Computed values

| Formula | Symmetry | Theory | Remark | Highest phonon wavenumber at q = 0 (without LO–TO splitting) [cm^-1] |
|---|---|---|---|---|
| IrK₄S₄ | C2/m, no. 12 | MACE-MPA-0 (machine-learned potential) | not the ground state; without LO-TO splitting | 350 |
| V₂C | I4/mcm, no. 140 | PET-OMAD-S (machine-learned potential) | without LO-TO splitting | 592 |
| Al₂Ga₂SbAs₃ | P3m1, no. 156 | GGA-PBEsol | without LO-TO splitting | 360 |
| CS₁₄ | R3̄m, no. 166 | rVV10 | without LO-TO splitting | 1484 |
| Al₅P₂AsSb₂ | I4̄m2, no. 119 | PET-OMAD-S+D3(BJ) (machine-learned potential) | without LO-TO splitting | 424 |
| Ga₂CoHf | Cmcm, no. 63 | GGA-PBEsol | without LO-TO splitting | 274 |
| Fe₃N₂ | R3̄c, no. 167 | r²SCAN | without LO-TO splitting | 636 |
| Al₄PtGe | P4/mmm, no. 123 | HSE | without LO-TO splitting | 362 |
| C₂H₆I₅SeTa | Cmc2₁, no. 36 | rVV10 | without LO-TO splitting | 3083 |
| ZnMgO₂ | R3̄m, no. 166 | GGA-PBEsol | without LO-TO splitting | 535 |
| Bi₃RbCs | Fmmm, no. 69 | PET-OMAD-S (machine-learned potential) | without LO-TO splitting | 130 |
| ZnGaAlSe4 | I-4 | MACE-MPA-0 (machine-learned potential) | without LO-TO splitting | 337 |